DFT results

| Crystal | System | Functional | Remark | Result |
|---|---|---|---|---|
| a-Si:H with 10 at.% H (H₁₂Si₁₀₈ model) | reaction Si-H + H2 → Si-H + H2 of one molecule with one Si-H bond, at one 1.49 Å bond picked as typical, with the attacked Si bonded to 1 H and 3 Si, and the leaving H to 1 Si | PBE0-D3(BJ) on r2SCAN+rVV10 geometries | the same calculation in r2SCAN+rVV10 missed its lab check on reaction energies; a learned potential made the glass; some cells of the glass have a lower form; an exchange, so it measures only a rearrangement of the glass | energy change on reaction (starting from the free gas and the empty glass, by-product lost to the gas phase, negative if energetically favoured) 0.00 eV |
| rutile-phase TiO₂ containing 1 Ba in place of Ti and 1 vacant O site per 12 formula units | stress-free P1 cell, most stable atomic arrangement found, axes from the ideal rutile unit cell (a ≤ b) | DFT-PBEsol | the same calculation in PBEsol on the r2SCAN+rVV10 structure missed its lab check; the rutile cell is probably only metastable; the rutile cell is partly reconstructed; the rutile cell can't hold a distortion that may lower it | high-frequency dielectric constant along a 6.15; high-frequency dielectric constant along b 6.25; optical permittivity ε_∞ along c 7.17 |